First-principles data

Mg₄Cd₂TeSe₅ in P1 | r2SCAN | electron band mass: 0.20 m_0